DFT results

| formula | space group | system | theory | electron affinity [eV] |
|---|---|---|---|---|
| Sr2SnO4 | Cmce | (110) surface, 10.4 Å film | r2SCAN | 2.6 |
| ZrTiSe4 | C2/m | sheet, 1 layer | mBEEF | 5.6 |